Calculated properties

Task: estimate the GFN1-xTB (tight binding) result for Ga₄AlBP₆ (space group P3m1, no. 156).
Answer: elastic constant C44 36.69 GPa, Poisson's ratio from the Hill-averaged bulk and shear moduli 0.286, estimated Vickers hardness (empirical correlation) 5.854 GPa, polycrystalline longitudinal elastic wave velocity vl 6.194 km/s, speed of sound (shear waves, polycrystal) 3.388 km/s and Debye temperature from elastic constants 410.4 K